DFT results

Crystal & Method & Remark & Energy at the step's foot relative to the terrace [eV] \\
\hline
a single Mo adatom at an A step (with a square microfacet) of fcc Co(111) & RPBE & the adatom is metastable, as it's lower once it enters or rearranges the surface; functionals disagree on its spin & -0.632 \\
single indium adatom at an A-type step, with its square microfacet, on Pt(111) & RPBE & - & -0.564 \\
Sn monomer at a close-packed step on Ta(110) & RPBE & - & -0.801 \\
a single Au adatom at a close-packed step of Ag(100) & RPBE & - & -0.121 \\
Ir monomer at a close-packed step on Nb(110) & RPBE & the adatom is metastable, as it's lower once it enters or rearranges the surface; the slab's magnetism may be an artefact & -0.549 \\
a single Ag adatom at an A step (with a square microfacet) of Ti(0001) & RPBE & - & -0.322 \\
one Al adatom at the triangular-microfaceted B step of the Re(0001) surface & RPBE & - & -0.583 \\
one Fe adatom at the triangular-microfaceted B step of the Rh(111) surface & RPBE & - & -0.651 \\
single aluminum adatom at an A-type step, with its square microfacet, on Zn(0001) & r2SCAN+rVV10 & the adatom is metastable, as it's lower once it enters or rearranges the surface & -0.919 \\
single cobalt adatom at an A-type step, with its square microfacet, on Au(111) & RPBE & - & -0.716 \\
Zn monomer at a close-packed step on Ir(100) & r2SCAN+rVV10 & - & -0.183 \\
isolated Ru adatom at the B-type step of Ru(0001), triangular microfacet, with every third step-edge site occupied by Ni & r2SCAN+rVV10 & the program warned about an electronic state; functionals disagree on its spin; the slab's magnetism may be an artefact; the added element's arrangement is assumed & -0.611 \\